Calculated properties

formula, space group, functional, electron band mass [m_0]
Ag4Hg2Si2Te5Se3, P1, DFT-LDA, 0.10